GGA-PBEsol gives Mo an average DOS within approximately ±0.4 eV of the Fermi level of 0.635 states/eV per atom, a Hill-averaged shear modulus GH of 125.4 GPa, a modulus of elasticity (Hill average) of 327.4 GPa, an elastic modulus C11 of 494.5 GPa, an elastic modulus C12 of 174.0 GPa and an elastic modulus C44 of 106.3 GPa. In the lab, it shows a shear modulus of 120 GPa (bcc), a Young's modulus of 330 GPa (annealed), a C11 of 460 GPa (bcc), a C12 of 176 GPa (bcc) and a C44 of 109.2 GPa (bcc, 298 K).